Within DFT-r2SCAN, interstitial Cl in NbC (space group Fm-3m) (most stable site, Cl takes a site of C and pushes that atom out, Cl next to 6 Nb and 6 C, host C displaced off the lattice sites) is found to have a ħω_min of the three Cl normal modes (frozen host) of 37 meV, an energy quantum of the second-highest of the three localised chlorine vibrations with the host held fixed of 38 meV and a highest Cl vibrational frequency ħω in the rigid-lattice approximation of 41 meV.